DFT results

compound; space group; system; functional; result
NbTi₂Si₂C₅; P3m1, No. 156; B atom occupying a C lattice site (B_C) (next to 3 Si and 1 Ti), on 1 of 15 sublattice sites; HSE06; electronic density of states near the Fermi level (within about 0.4 eV) 0.216 states/eV per atom
Ti5Si3O; P63/mcm; neutral N interstitial, 36-atom cell; r²SCAN; electronic density of states near the Fermi level (within about 0.4 eV) 0.479 states/eV per atom
Ti₂NiAl; P4/mmm, No. 123; neutral H in an interstitial position (Hᵢ), 32-atom supercell; r²SCAN; electronic density of states near the Fermi level (within about 0.4 eV) 0.974 states/eV per atom
LaYBi; I4/mmm, No. 139; Zr atom occupying a La lattice site (Zr_La), on 1 of 10 sublattice sites; LDA; electronic density of states near the Fermi level (within about 0.4 eV) 0.968 states/eV per atom
Ge3Sb2SeTe5; P1; Al substituting for Ge (site 2 of 3), 1 in 9; rVV10; electronic density of states near the Fermi level (within about 0.4 eV) 0.311 states/eV per atom
Y₂ZnSn; P1̄, No. 2; As atom occupying a Sn lattice site (As_Sn), on 1 of 8 sublattice sites; HSE06; electronic density of states near the Fermi level (within about 0.4 eV) 0.658 states/eV per atom
MgPtAl; Pnma; neutral Al interstitial, 24-atom cell; LDA; electronic density of states near the Fermi level (within about 0.4 eV) 0.323 states/eV per atom
Nb₂VAu₂; I4/mmm, No. 139; neutral antisite vanadium on the Au sublattice, 25-atom supercell; optPBE-vdW; electronic density of states near the Fermi level (within about 0.4 eV) 0.883 states/eV per atom
Hf3Ti4N7; R-3m; -; r2SCAN+D3(BJ); electronic density of states near the Fermi level (within about 0.4 eV) 0.354 states/eV per atom
TiMo₃; Cmmm, No. 65; neutral antisite Ti on the Mo sublattice (Ti_Mo) (next to 6 Mo and 2 Ti), 36-atom supercell; HISS; electronic density of states near the Fermi level (within about 0.4 eV) 0.609 states/eV per atom
Sc₃Se; Pnma, No. 62; neutral Se vacancy (V_Se), 32-atom supercell; r²SCAN; electronic density of states near the Fermi level (within about 0.4 eV) 1.039 states/eV per atom
PdIn; Pm-3m; W substituting for In, 1 in 16; GGA-PBEsol; electronic density of states near the Fermi level (within about 0.4 eV) 0.492 states/eV per atom
CaMg₅Sc₄; P4/mmm, No. 123; -; HISS; electronic density of states near the Fermi level (within about 0.4 eV) 0.685 states/eV per atom
CV2; P-3m1; Br substituting for C, 1 in 9; vdW-DF; electronic density of states near the Fermi level (within about 0.4 eV) 0.715 states/eV per atom
Mo₄ReS₈Se₂; Cm, No. 8; -; LDA; electronic density of states near the Fermi level (within about 0.4 eV) 0.467 states/eV per atom
Zr₄PtCu; P4/mmm, No. 123; Au atom occupying a Pt lattice site (Au_Pt), on 1 of 4 sublattice sites; GGA-PBEsol; electronic density of states near the Fermi level (within about 0.4 eV) 0.730 states/eV per atom
La₂Co₃RuGe₄; P4̄m2, No. 115; neutral Ge vacancy (V_Ge) (next to 2 Co and 2 Ru), 30-atom supercell; r²SCAN; "electronic density of states near the Fermi level (within about 0.4 eV) 0.649 states/eV per atom; spin polarisation of the electronic states near the Fermi level 4.54 %; max. atomic spin moment ms 1.078 μB"
Sc₃Te₄; Cmmm, No. 65; Br atom occupying a Te lattice site (Br_Te) (5-fold site), on 1 of 16 sublattice sites; HSE12s; electronic density of states near the Fermi level (within about 0.4 eV) 0.350 states/eV per atom
Ta₁₆Nb₄C₁₅S; Cm, No. 8; -; HISS; electronic density of states near the Fermi level (within about 0.4 eV) 0.267 states/eV per atom
Mg₅Ag₅Zn₂; C2/m, No. 12; neutral Ag vacancy (V_Ag) (13-fold site), 36-atom supercell; SG4; electronic density of states near the Fermi level (within about 0.4 eV) 0.307 states/eV per atom
TiPd2Au4; C2/m; -; r2SCAN+D3(BJ)-ATM; electronic density of states near the Fermi level (within about 0.4 eV) 0.473 states/eV per atom
TaW2N3; P3m1; neutral N vacancy (site 4 of 6), 48-atom cell; HSE06; electronic density of states near the Fermi level (within about 0.4 eV) 0.409 states/eV per atom
Y₂TaPd₉; P4/mmm, No. 123; neutral antisite Ta on the Pd sublattice (Ta_Pd) (site 4 of 4), 24-atom supercell; r2SCAN-L; electronic density of states near the Fermi level (within about 0.4 eV) 0.444 states/eV per atom
Mo₃VSe₃Te₅; P3m1, No. 156; -; TASK; "electronic density of states near the Fermi level (within about 0.4 eV) 0.135 states/eV per atom; spin polarisation of the electronic states near the Fermi level 39.63 %; max. atomic spin moment ms 1.686 μB"